Simulation summary

W_Hf in CrHfCN (P4/mmm, No. 123) (1/8 substitution) was studied in r2SCAN, where its substitution energy equals 2.12 eV.
The (11-20) surface of Mg2Pd3Sn (P-3m1) (11.3 Å film) was studied in AM05, where its work function equals 3.99 eV.
The (111) surface of ScRh3 (Pm-3m) (6.7 Å film) was studied in rVV10, where its density of states within about 0.2 eV of the Fermi level equals 1.270 states/eV per atom.
Within rev-vdW-DF2, Ba2YbReO6 (Fm-3m) is found to have a density of states within about 0.4 eV of the Fermi level of 0.518 states/eV per atom.
Cu2Fe2Co2SnGe3 (Pmm2, No. 25) was studied in PBEsol, where its bulk modulus equals 160 GPa.
The (010) surface of CoNi2Se4 (C2/m, No. 12) (d_slab = 9.0 Å) was studied in PBEsol, where its density of states within about 0.2 eV of the Fermi level equals 0.610 states/eV per atom.
The (100) surface of CsO2Cl (Cmcm, No. 63) (d_slab = 16.2 Å) was studied in r2SCAN, where its surface energy equals 0.23 J/m2.
The (10-11) surface of Ca4Ga2Al (R-3m, No. 166) (d_slab = 8.7 Å) was studied in PBEsol+D3(BJ), where its work function equals 2.88 eV.
Within HSE06, neutral Ir_B in Ir3B2 (Fdd2, No. 43) (30-atom host supercell, Ir-rich regime) (remark: doubtful: it includes the strain energy of another functional's geometry) is found to have a formation energy of 4.22 eV.
Within HSE06, the (100) surface of Ba2MgF6 (I4/mmm, No. 139) (d_slab = 4.0 Å) is found to have a calculated band gap of 8.28 eV.
Within vdW-DF3-opt1, AgTaN2 (I-42d, No. 122) is found to have a volume of 14.6 Å³/atom.
Within PBEsol, the (010) surface of Fe3B (Pnma) (6.5 Å film) is found to have a work function of 4.00 eV.
Ti_Sc (site 3 of 4) in YSc4InN6 (P3m1, No. 156) (1/12 substitution) was studied in LDA (remark: doubtful: it includes the strain energy of another functional's geometry), where its substitution energy equals 0.28 eV.
NbRhCuIn (F-43m) was studied in PET-OMat-S (machine-learned potential), where its bulk modulus equals 163 GPa.
Se_Te (site 2 of 2) in Mg2Cd2STe3 (C2, No. 5) (1/12 substitution) was studied in DD-r²SCANH, where its calculated widest gap near the Fermi level equals 2.797 eV and its calculated gap between filled and empty levels equals 2.797 eV.
Within MS-PBEl, Mg_Hf in 1T-HfTe2 (P-3m1, No. 164) (11.1% Mg substitution) is found to have a density of states within about 0.4 eV of the Fermi level of 0.290 states/eV per atom.
Ag4BiSb3O4S4 (I4mm, No. 107) was studied in r²SCAN+D3(BJ), where its calculated band gap equals 0.60 eV.
Within HSE06, the (010) surface of Ga2AlBAs4 (Cm) (5.7 Å film) is found to have an electron affinity of 4.94 eV.
Within PBEsol, zircon-type YbVO4 is found to have a lattice constant a of 6.995 Å, a lattice constant c of 6.171 Å, a density of 6.335 g/cm³, a mean distance to the nearest neighbour of 1.795 Å and a shortest distance between two atoms of 1.708 Å. Experimentally, it has a = 7.043, c = 6.248 Å (zircon).
Within r²SCAN+D3(BJ), Mg3Zr2 (R-3m, No. 166) is found to have a density of states within about 0.4 eV of the Fermi level of 0.705 states/eV per atom.
A two-dimensional (2D) nanosheet of MoSSe (R3m, No. 160) (2 monolayers) was studied in r²SCAN+D3(BJ)+SOC (remark: doubtful), where its electron affinity equals 3.82 eV.
Cs3TlK4S4 (Pm, No. 6) was studied in PBEsol (remark: doubtful), where its mean electron effective mass equals 1.55 m_e.
The (100) surface of W5Ag (Cmmm) (9.1 Å film) was studied in HSE06, where its work function equals 4.98 eV.
CaMgAgGaSe4 (I-4, No. 82) was studied in PBEsol, where its formation energy equals -0.92 eV/atom.
The (100) surface of CaPtGeSi2 (I4mm, No. 107) (d_slab = 10.7 Å) was studied in MGGAC, where its density of states within about 0.2 eV of the Fermi level equals 0.303 states/eV per atom.
Within AM05, Ba_K (6-fold site) in K4PtP2 (R-3m, No. 166) (1/16 substitution) (remark: doubtful: it includes the strain energy of another functional's geometry) is found to have a substitution energy of -1.26 eV.
The (110) surface of CaYAuAg (F-43m, No. 216) (d_slab = 7.6 Å) was studied in r2SCAN, where its work function equals 3.08 eV.
Within r2SCAN, the (11-20) surface of Ge6SiC (R3m, No. 160) (d_slab = 7.6 Å) is found to have a calculated smallest direct gap of 0.387 eV.
Within rMS-RPBEl, the (001) surface of Hf2CoN2 (I4/mmm, No. 139) (d_slab = 5.8 Å) is found to have a net magnetic moment of 0.17 μB/atom.
Within r2SCAN, the (001) surface of VAu3 (P4/nmm, No. 129) (d_slab = 13.3 Å) is found to have a density of states within about 0.2 eV of the Fermi level of 0.696 states/eV per atom.
Within BEEF-vdW, Co3NiCu3 (Imm2, No. 44) is found to have a net magnetic moment of 0.76 μB/atom.
Within PBEsol, InAl3Sb4 (P1, No. 1) is found to have a volume of 30.4 Å³/atom.